Computed values

a single Zn adatom on Si(111), with one CH3 on each top Si atom by r2SCAN+rVV10 → shortest interatomic distance to H at the equilibrium adsorption site (lowest in energy) 3.18 Å, height h at the preferred adsorption site, above the top atom of the clean surface 2.80 Å, Bader charge at the lowest-energy site 0.02 e, unsigned Hirshfeld spin moment of the adatom in its ground-state adsorption site 0.00 Bohr magnetons
isolated Ni adatom on H-covered Ru(0001) (1 ML H, fcc sites) by r2SCAN+rVV10 → minimum adatom–H distance at the TS of the lowest-barrier hop 1.54 Å, height above the topmost atom of the clean surface at the saddle point of the lowest-barrier hop 0.94 Å, Bader charge at the transition state of the lowest-barrier hop 0.30 e, magnitude of the adatom's Hirshfeld spin moment at the transition state of the lowest-barrier hop 0.65 Bohr magnetons